Calculated properties

intermediate in the gas-phase exchange of ligands between MoCl5 and AlI3 to give MoCl4I and AlClI2, doublet, with both the old and the new bonds
functional: PW6B95-D3(BJ)//ωB97X-D3(BJ)
remark: not checked against measurements
enthalpy change from the free reactants at 298 K: -107.4 kJ/mol

product complex of the gas-phase reaction Al(CH3CH(CH3)O)(CH3)2 + Si(OOH)(OSiH3)3 → Al(OOSi(OSiH3)3)(CH3)2 + CH3CH(CH3)OH, singlet; second reactant: a molecular model of a hydroperoxide; surface modeled: silica
functional: PBE0-D3(BJ)//ωB97X-D3(BJ)
remark: not checked against measurements
enthalpy change from the free reactants at 298 K: -126.8 kJ/mol

post-reaction complex for the gas-phase silyl transfer TiF4 + SiH2Cl2 → Ti(SiHCl2)F3 + HF, total electron spin 0
functional: PBE0-D3(BJ)//ωB97X-D3(BJ)
remark: not checked against measurements
enthalpy change from the free reactants at 298 K: 147.8 kJ/mol

reactant complex of the gas-phase reaction Al(CH3CH(CH3)O)(CH3)2 + Si(NH2)4 → Al(NHSi(NH2)3)(CH3CH(CH3)O)(CH3) + CH4, singlet; second reactant: a molecular model of an amino group; surface modeled: silicon nitride
functional: ωB97M-V//ωB97X-D3(BJ)
remark: not checked against measurements
enthalpy change from the free reactants at 298 K: -116.7 kJ/mol

product complex of the gas-phase protolysis Ti(N(CH3)2)4 + HCOOH → Ti(N(CH3)2)3(HCOO) + HN(CH3)2, total electron spin 0
functional: PBE0-D3(BJ)//ωB97X-D3(BJ)
remark: not checked against measurements
enthalpy change from the free reactants at 298 K: -120.5 kJ/mol

the reactant complex of the gas-phase protolysis AlCl3 + HCOOH → Al(HCOO)Cl2 + HCl, singlet
functional: r2SCAN-D4//ωB97X-D3(BJ)
remark: not checked against measurements
enthalpy change from the free reactants at 298 K: -140.0 kJ/mol

an intermediate of the gas-phase reaction Al(CH3CH(CH3)O)(CH3)2 + Si(NH2)(OSiH3)3 → Al(CH3)2(NH2) + Si(OSiH3)3(OCH(CH3)2), singlet, with both the old and the new bonds; second reactant: a molecular model of an amino group on oxide; surface modeled: silicon oxynitride
functional: ωB97M-V//ωB97X-D3(BJ)
remark: not checked against measurements
enthalpy change from the free reactants at 298 K: -111.8 kJ/mol

intermediate of the gas-phase oxidative addition RhCp + H2 → RhH2Cp, triplet PES, product bonds already made and reactant bonds still in place
functional: PW6B95-D3(BJ)//ωB97X-D3(BJ)
remark: not checked against measurements
enthalpy change from the free reactants at 298 K: -67.3 kJ/mol

initial complex of MoO2Cl2 with Al(C2H5)3 on the gas-phase ligand-exchange pathway to MoO2(C2H5)Cl + Al(C2H5)2Cl, total electron spin 0
functional: ωB97M-V//ωB97X-D3(BJ)
remark: not checked against measurements
enthalpy change from the free reactants at 298 K: -48.9 kJ/mol

the product complex of the gas-phase protolysis Ir(EtCp)(chd) + HI → Ir(chd)I + EtCpH, singlet; EtCpH: 1-ethylcyclopentadiene, chd: 1,3-cyclohexadiene
functional: r2SCAN-D4//ωB97X-D3(BJ)
remark: not checked against measurements
enthalpy change from the free reactants at 298 K: -62.5 kJ/mol

pre-reactive complex for Al(CH3)3 + B(OH)(OSiH3)2 → Al(OB(OSiH3)2)(CH3)2 + CH4 (gas phase), singlet; second reactant: a molecular model of boron's hydroxyl; surface modeled: silica
functional: r2SCAN-D4//ωB97X-D3(BJ)
remark: not checked against measurements
enthalpy change from the free reactants at 298 K: -65.6 kJ/mol

gas-phase pre-insertion complex of RuCl2(CO)3 and SiH2 leading to Ru(SiH2Cl)Cl(CO)3, total electron spin 0
functional: ωB97M-V//ωB97X-D3(BJ)
remark: not checked against measurements
enthalpy change from the free reactants at 298 K: -228.8 kJ/mol

reactant complex of the gas-phase oxidative addition Ir(MeCp) + HI → IrH(MeCp)I, triplet spin state
functional: PW6B95-D3(BJ)//ωB97X-D3(BJ)
remark: not checked against measurements; strong spin-orbit coupling is left out
enthalpy change from the free reactants at 298 K: -120.2 kJ/mol

reactant complex of the gas-phase reaction RuCp2 + Si(OH)4 → Ru(OSi(OH)3)Cp + CpH, singlet; second reactant: a molecular model of a silanol, in a model with no Si-H; surface modeled: silica
functional: r2SCAN-D4//ωB97X-D3(BJ)
remark: not checked against measurements
enthalpy change from the free reactants at 298 K: -34.1 kJ/mol

product complex of the gas-phase reaction SiCl3(CH2CH2CH3) + Si(OH)3(Si(OH)3) → Si(OH)3(SiCl2(CH2CH2CH3)) + SiCl(OH)3, singlet; second reactant: a molecular model of an oxygen vacancy, which is an Si-Si bond; surface modeled: silica
functional: ωB97M-V//ωB97X-D3(BJ)
remark: not checked against measurements
enthalpy change from the free reactants at 298 K: -67.6 kJ/mol

product complex of the gas-phase reaction Mo(N(CH3)2)4 + SiH3OH → Mo(N(CH3)2)3(OSiH3) + HN(CH3)2, singlet; second reactant: a molecular model of a lone silanol, in its smallest model; surface modeled: silica
functional: PBE0-D3(BJ)//ωB97X-D3(BJ)
remark: not checked against measurements
enthalpy change from the free reactants at 298 K: -53.2 kJ/mol